Computed values

SnNiRe (F-43m) / PET-OMat-S (machine-learned potential) / bulk modulus 149 GPa
SnNiV6 (Pm-3) / SevenNet-l3i5 (machine-learned potential) / bulk modulus 154 GPa
TaMg2O3 (P-3m1) / DFT (r2SCAN) / bulk modulus 213 GPa
Rh3Ir (Pm-3m) / DFT (PBEsol) / bulk modulus 316 GPa
ZrHfFeLiO6 (R3) / PET-OMat-S (machine-learned potential) / bulk modulus 130 GPa
Ga3Cu12Ir (P4/mmm) / SevenNet-0 (machine-learned potential) / bulk modulus 123 GPa
Mn2SbBi (R-3m), using the Sc2SbBi cell parameters / PET-OMat-S (machine-learned potential) / bulk modulus 29 GPa
CdMgZn2Ca2Ba (R3m) / PET-OMAD-S (machine-learned potential) / bulk modulus 23 GPa